First-principles data

Crystal, Case, Functional, Remark, ε_vert(-1→0) − E_VBM(monoclinic ZrO2) [eV], Relaxation energy after the vertical transition from charge -1 to 0 [eV], Configuration-coordinate difference ΔQ between the 0 and -1 charge states [amu^½ Å]
H_i near the m-ZrO2(001)/a-SiO2 interface, "6.3 Å into the amorphous SiO2 from interface 1, bonded to 1 O at charge +1, bonded to 1 Si at charge -1", DFT-HSE06, one site in one model; a metastable level; its depth differs with its charge; this method missed its lab check; includes rebonding, 0.74, 2.59, 8.1